Simulation summary

Calculations on the gas-phase dissociation RuO2F → RuO2 + F with B2GP-PLYP-D3(BJ)//ωB97X-D3(BJ) (remark: not checked against measurements) yield a bond dissociation energy at 0 K of 4.16 eV.
Calculations on migration of the lanthanum interstitial in beta-Si3N4 (space group No. 176) (path: the lowest for long-range travel along one line, charge +3) with DFT-PBEsol (remark: not checked against measurements) yield a migration barrier of 0.27 eV, a migration volume (positive if pressure raises the barrier) of -0.3 Å³, a slope of the migration barrier with tensile biaxial strain in the (001) plane of -20 meV/% and a slope of the migration barrier with tensile strain under uniaxial stress along [100] of -6 meV/%.
With ωB97M(2)//PBE0-D3(BJ), we obtain for the gas-phase reaction ZnH(SMe) → Zn + MeSH (remark: not checked against measurements) a reaction enthalpy at 298 K of 61.6 kJ/mol.
With LAK on r²SCAN geometries, we obtain for an In atom (with a share of the trapped electrons; neighbours O at 2.22, 2.32 and 2.34 Å; nearest metal Zn at 2.77 Å; 4.44 Å from the defect) at interstitial H (charge -1; as a hydroxyl; nearest metals Ga at 2.4 Å, In at 2.5 Å, Zn at 2.5 Å, In at 2.8 Å and In at 2.8 Å) in amorphous InGaZnO4 (cooled at 270 K/ps) (remark: such values missed their lab check, which had only other elements; a learned potential made the glass; metals trap two of the electrons, and in HSE06 such forms are almost never as stable as charge +1; includes a lasting rearrangement of the glass) a quadrupole coupling C_Q of ¹¹⁵In of -320 MHz and a field-gradient asymmetry η of 0.31.
With LAK on r²SCAN geometries, we obtain for In2O3 (Ia-3) with W on 3.12% of the In sites (9.5×10²⁰ cm⁻³) (periodic array of neutral dopants, site beside 6 O, at the undoped r2SCAN lattice, site symmetry 2, no spin-orbit coupling) (remark: the same calculation in HSE06 missed its lab check; another form is close in energy, and other methods may prefer it) a calculated change in the band gap on doping (between the host-like band edges) of 0.070 eV.
Calculations on a Br atom (bonded to H, and to Ru of the surface; donating an H bond to O) of intact adsorbed HBr on Ru(0001), with a quarter layer of O in hcp hollows (2×2) (coverage 0.99 per nm²) with r²SCAN+rVV10 (remark: at best metastable, as a reacted form is lower) yield a bond length Br-H of 1.45 Å, a bond length Br-Ru (to the surface) of 2.65 Å, a hydrogen-bond length from H to its acceptor (donated to O) of 1.98 Å and a height above the adsorbate-free surface's top heavy atom of 1.5 Å.
With a collision-limit estimate on ωB97M-V//PBE0-D3(BJ), we obtain for the gas-phase reaction FeF3 → FeF2 + F (remark: not checked against measurements; unsure, as CCSD(T) disagrees) a log10 of an upper bound on the high-pressure rate constant in s⁻¹ (200 °C) of -20.0, a log10 of an upper bound on the high-pressure rate constant in s⁻¹ (300 °C) of -13.7 and a log10 of an upper bound on the high-pressure rate constant in s⁻¹ (400 °C) of -9.3.
With harmonic transition-state theory on RPBE//rev-vdW-DF2, we obtain for H atom transfer from adsorbed PH2 to the Si-terminated Mo3Si(110) surface, leaving PH* a log10 of the forward rate constant in s⁻¹ (200 °C) of 10.0, a log10 of the forward rate constant in s⁻¹ (300 °C) of 10.5, a log10 of the forward rate constant in s⁻¹ (400 °C) of 10.9 and a log10 of the backward rate constant in s⁻¹ (300 °C, per site at unit coverages) of 8.4.